Compound, System, Theory, "Shortest F–Bi separation, defect charge +1 [Å]", Magnitude of the F displacement from its lattice site for defect charge +1 [Å], "Shortest F–Bi separation, defect charge -1 [Å]", Magnitude of the F displacement from its lattice site for defect charge -1 [Å]
rhombohedral bismuth telluride, "F incorporated on the Te sublattice, on the 3a site with 6 Bi neighbours at a mean 3.27 Å", HSE06, 2.50, 1.22, 2.53, 1.35